Simulation summary

When a Ta$_\text{Hf}$ center in HfO$_2$ in Pca2$_1$ (spin-polarized, total moment 0 μB at charge state -3 and 1 μB at charge state -4) is calculated with DD-r2SCAN (remark: such values missed their lab check), the emission width at 0 K (hole capture at charge -4) is 0.40 eV.